When an O atom (bonded to 1 In, 1 Ga and 1 Zn at 1.80 to 2.07 Å) in a-InGaZnO4 at a low density of 4.75 g/cm³ (non-defective cell, melt-quench realization 3) is calculated with DFT-r2SCAN (remark: such values missed their lab check; a learned potential made the glass), the ¹⁷O C_Q is 5.72 MHz and the electric field gradient asymmetry parameter is 0.45.